Simulation summary

[LDA] wurtzite-type Al0.75Sc0.25N with lanthanum substituted on 16.7% of the cation sites, (0001) film, +1% biaxial strain, one Al28Sc12La8N48 SQS (remark: not checked against measurements): piezoelectrically stiffened longitudinal sound velocity along the c axis = 7.31 km s⁻¹
[r²SCAN+rVV10//rev-vdW-DF2] CH3CH(CH3)OH* → CH3CH(CH3)O* + H* on Ru(0001) (remark: not checked against measurements): reaction energy for separately adsorbed reactants and products = -0.89 eV